* HfGa₅ZnN₇ (P1): r2SCAN meta-GGA ΔEf -0.73 eV atom⁻¹
* Ge₅O₂₅As₆ (R-3): r2SCAN meta-GGA ΔEf -1.46 eV atom⁻¹
* AgBa₄Na₃Te₄F₄ (P-42m): r2SCAN+rVV10 ΔEf -2.45 eV atom⁻¹
* GaIr₅Sc₄ (P4/mmm): r2SCAN meta-GGA ΔEf -0.99 eV atom⁻¹
* Mg3FeO4 (Pm-3m): HSE06 hybrid DFT ΔEf -2.47 eV atom⁻¹
* Nb₂Mg₂C (P-3m1): r2SCAN meta-GGA ΔEf -0.29 eV atom⁻¹
* AlRu₆Ti₃Si₂ (C2/m): r2SCAN meta-GGA ΔEf -0.93 eV atom⁻¹
* rocksalt BaS (Fm-3m): HSE06 hybrid DFT ΔEf -2.31 eV atom⁻¹ [measured: formation enthalpy -460.2 kJ/mol, or -2.385 eV/atom (298.15 K)]